Computed values

formula	space group	functional	volume [Å³/atom]
Zr4TiAg	P4/mmm, tetragonal	r2SCAN+SOC	21.2
Ba2AsCl	P4/mmm, tetragonal	DFT (PBEsol)	34.2
Ti2CAs	P63/mmc	HSE06 hybrid DFT	13.0
ordered AgSe0.75S0.25	Pm, monoclinic	DFT (PBEsol)	20.3